Calculated properties

MnCoBi$_2$Sb$_2$ (Pm, #6) by SevenNet-l3i5 (machine-learned potential) -> formation energy from the elements 0.0 eV atom⁻¹
YSc2N3 (C2/m), (010) surface, 14.8 Å film by DFT-r2SCAN -> electron affinity χ 2.4 eV
HfTi3N4 (Pm-3m) by DFT-PBEsol (remark: doubtful) -> enthalpy of mixing ΔH$_{mix}$ from the Fm$\bar{3}$m end members HfN and TiN 36.58 meV per atom
Ti$_2$N (R$\bar{3}$m, #166) by PET-MAD-S 1.6 (machine-learned potential) (remark: without LO-TO splitting) -> maximum zone-center phonon frequency (no LO-TO splitting) 614 cm^-1